Computed values

Q: What does a mean-field microkinetic model on RPBE//rev-vdW-DF2 (worse than guessing on published processes) give for thermal ALD of CoSi on Co/Si-terminated CoSi(100) from CoCl2, then Si3H8 (doses: 10 Pa for 2 s then 100 Pa for 10 s, with 5 s purges) (remark: this model missed its lab check; growth from the precursor alone may be false; some by-products' volatility is assumed; self-limited growth, off the film's composition; the amount may depend on the film's assumed reach)?
A: The net Co deposition per ALD cycle at 400 °C is 25 atoms/nm² and the net Si deposition per ALD cycle at 400 °C is 49 atoms/nm².

Task: estimate the transition-state theory with Eckart tunneling on ωB97M-V//ωB97X-D3(BJ) result for the gas-phase reaction Si(CH3)3(OCH3) + Si(OH)(OSiH3)3 → Si(CH3)3(OSi(OSiH3)3) + CH3OH (second reactant: a molecular model of a lone silanol; surface modeled: silica) (remark: not checked against measurements).
Answer: log10 of the ratio of reaction rate to collision rate at 100 °C in the high-pressure limit -20.8, log10 of the ratio of reaction rate to collision rate at 200 °C in the high-pressure limit -18.1, log10 of the ratio of reaction rate to collision rate at 300 °C in the high-pressure limit -16.4 and log10 of the ratio of reaction rate to collision rate at 400 °C in the high-pressure limit -15.2

Q: What does r²SCAN give for an O atom (bonded to 3 In and 1 Zn; 3.37 Å from the defect) at interstitial H (charge -1; as H on metal; nearest metals Zn at 1.7 Å, In at 1.9 Å, Zn at 3.0 Å, Ga at 3.3 Å and Ga at 3.5 Å) in reduced-density amorphous InGaZnO₄ (ρ = 5.53 g cm⁻³) (remark: such values missed their lab check; a learned potential made the glass; usually not the lowest form at this charge)?
A: The ¹⁷O quadrupolar coupling constant C_Q is -2.18 MHz and the asymmetry parameter η of the electric field gradient tensor is 0.08.

Task: estimate the r²SCAN result for the (11-24)[1-100] symmetric tilt grain boundary in hcp Ru.
Answer: nearest-neighbour Ru–Ru spacing (minimum) 2.32 Å